{"compound": "substitutional Pd on the Rh site 0.8 Å below the Si-terminated (011) surface of MnP-type RhSi", "system": "axis convention b < a < c", "method": "rev-vdW-DF2", "height of Pd above the clean surface's top atoms [Å]": -0.63, "displacement of Pd from the lattice site [Å]": 0.17, "distance from Pd to the nearest Si [Å]": 2.41, "distance from Pd to the nearest Rh [Å]": 2.78, "Bader charge of Pd [e]": -0.58, "largest displacement of a host atom [Å]": 0.10}
{"compound": "one palladium atom incorporated on the nickel sublattice of NiAl at 2.1 Å below the Al/Ni-terminated (110) face", "method": "rev-vdW-DF2", "height of Pd above the clean surface's top atoms [Å]": -2.11, "displacement of Pd from the lattice site [Å]": 0.03, "distance from Pd to the nearest Al [Å]": 2.54, "distance from Pd to the nearest Ni [Å]": 2.82, "Bader charge of Pd [e]": -1.93, "largest displacement of a host atom [Å]": 0.12}
{"compound": "substitutional Pd on one Sc site 4.8 Å below the Sc-terminated ScSi(010) surface", "system": "lattice parameters c < a < b", "method": "rev-vdW-DF2", "height of Pd above the clean surface's top atoms [Å]": -4.63, "displacement of Pd from the lattice site [Å]": 0.20, "distance from Pd to the nearest Si [Å]": 2.50, "Bader charge of Pd [e]": -0.55, "largest displacement of a host atom [Å]": 0.08}